ZrS2 (zirconium(IV) sulfide), two-dimensional crystal by vdW-DF3-opt2 → theoretical widest gap near the Fermi level 1.099 eV, theoretical gap between filled and empty levels 1.099 eV
Ca3V2O8 (calcium orthovanadate) (space group C2/m), potassium on the calcium site (site 1 of 2), 16.7% K by BLYP → net spin moment of the cell 1 μB, largest spin moment on one atom 0.141 μB
Ca2MgO3 (space group P-3m1), As substituting for O (next to 3 Ca and 3 Mg), 1 in 12 by MACE-MPA-0 (machine-learned potential) → substitution energy 7.13 eV
intermetallic CaMgSn6 (space group P4/mmm), hafnium on the calcium site, 1 in 4 by BEEF-vdW (remark: doubtful: it includes the strain energy of another functional's geometry) → substitution energy 1.34 eV